{"compound": "monoclinic AgGaSeSO8", "space_group": "C2/m", "system": "C2/m ordering, 100% unlike pairs", "method": "r2SCAN", "strong optical absorption onset E_onset at 10 μm⁻¹ [eV]": 5.256, "optical reflectivity at a wavelength of 589 nm [%]": 8.700, "refractive index at 589 nm": 1.837, "extinction coefficient at 589 nm": 0.000, "refractive index at 193 nm": 2.021, "extinction coefficient at 193 nm": 0.365}
{"compound": "NaS2TaO7", "space_group": "Cmcm", "method": "GW (G0W0@PBE)", "strong optical absorption onset E_onset at 10 μm⁻¹ [eV]": 5.727, "optical reflectivity at a wavelength of 589 nm [%]": 8.667, "refractive index at 589 nm": 1.834, "extinction coefficient at 589 nm": 0.000, "refractive index at 193 nm": 2.448, "extinction coefficient at 193 nm": 0.255}
{"compound": "cubic Li9NSe3", "space_group": "Pm-3m", "method": "HSEsol", "strong optical absorption onset E_onset at 10 μm⁻¹ [eV]": 4.608, "optical reflectivity at a wavelength of 589 nm [%]": 13.94, "refractive index at 589 nm": 2.191, "extinction coefficient at 589 nm": 0.000, "refractive index at 193 nm": 2.682, "extinction coefficient at 193 nm": 2.000}
{"compound": "cubic LiNbCoAl", "space_group": "F-43m", "system": "uniaxially strained by -1.6% along [110]", "method": "r2SCAN", "strong optical absorption onset E_onset at 10 μm⁻¹ [eV]": 1.425, "optical reflectivity at a wavelength of 589 nm [%]": 67.70, "refractive index at 589 nm": 6.968, "extinction coefficient at 589 nm": 4.775, "refractive index at 193 nm": 2.004, "extinction coefficient at 193 nm": 1.906}
{"compound": "orthorhombic PbCu3InS4", "space_group": "Ama2", "method": "vdW-DF2", "strong optical absorption onset E_onset at 10 μm⁻¹ [eV]": 1.561, "optical reflectivity at a wavelength of 589 nm [%]": 37.65, "refractive index at 589 nm": 3.617, "extinction coefficient at 589 nm": 1.373, "refractive index at 193 nm": 1.699, "extinction coefficient at 193 nm": 2.070}
{"compound": "trigonal HfSn4S4Se6", "space_group": "P3m1", "system": "biaxially strained by -1% in the (0001) plane", "method": "rev-vdW-DF2", "strong optical absorption onset E_onset at 10 μm⁻¹ [eV]": 1.685, "optical reflectivity at a wavelength of 589 nm [%]": 38.87, "refractive index at 589 nm": 3.993, "extinction coefficient at 589 nm": 1.096, "refractive index at 193 nm": 1.493, "extinction coefficient at 193 nm": 2.427}
{"compound": "cubic Sn3CdS4", "space_group": "P-43m", "method": "GW (G0W0@HSE06)", "strong optical absorption onset E_onset at 10 μm⁻¹ [eV]": 1.993, "optical reflectivity at a wavelength of 589 nm [%]": 28.01, "refractive index at 589 nm": 3.155, "extinction coefficient at 589 nm": 0.515, "refractive index at 193 nm": 1.728, "extinction coefficient at 193 nm": 2.171}
{"compound": "trigonal ordered Mg0.25Cd0.75Se0.25Te0.75", "space_group": "P3m1", "system": "biaxially strained by -3.6% in the (0001) plane", "method": "HSEsol", "strong optical absorption onset E_onset at 10 μm⁻¹ [eV]": 3.062, "optical reflectivity at a wavelength of 589 nm [%]": 21.77, "refractive index at 589 nm": 2.745, "extinction coefficient at 589 nm": 0.102, "refractive index at 193 nm": 1.892, "extinction coefficient at 193 nm": 2.093}